First-principles data

m-zirconia, F_{O}-Ti_{Zr}, charge -1, spin 1, on the O site with 3 Zr at a mean 2.09 Å, about C1 symmetry, nucleus: Ti with 6 O at 2.14 to 2.29 Å and 1 F at 2.20 Å, part of the defect and with the most spin / PBEsol on HSE06 geometries (remark: transition-metal guests' couplings missed their lab check; much of the isotropic part may be the PAW potential's error; the orbital term is left out, and may be large) / isotropic HFCC of titanium-47 27.7 MHz
wurtzite AlN in P63mc, Sc on Al's site next to Ti on Al's site, charge 0, spin 1/2, about Cs symmetry, nucleus: Ti with 4 N at 1.96 to 2.04 Å, part of the defect and with the most spin / r2SCAN on HSE06 geometries (remark: transition-metal guests' couplings missed their lab check; much of the isotropic part may be the PAW potential's error; the orbital term is left out, and may be large; in a test radical the isotropic part was over 25% off the all-electron value) / isotropic HFCC of titanium-47 19.7 MHz
rutile TiO2 in P42/mnm, Os on Ti's site, charge 0, spin 1, about D2h symmetry, nucleus: Ti with 6 O at 1.92 to 1.97 Å, 3.59 Å from the atom with the most spin, mean of 4 alike / DD-PBE0 on HSE06 geometries (remark: hardly checked against measurements for such a metal) / isotropic HFCC of titanium-47 0.42 MHz / A_dip(⁴⁷Ti) (A∥ = A_iso + 2A_dip) 0.08 MHz
tetragonal strontium titanate, Ni_{Ti}, charge -1, spin 1/2, about C1 symmetry, nucleus: Ti with 6 O at 1.84 to 2.04 Å, 3.88 Å from the atom with the most spin, mean of 2 alike / PBEsol on HSE06 geometries (remark: hardly checked against measurements for such a metal; some of the distortion may be the host's own) / isotropic HFCC of titanium-47 -8.93 MHz / A_dip(⁴⁷Ti) (A∥ = A_iso + 2A_dip) -1.47 MHz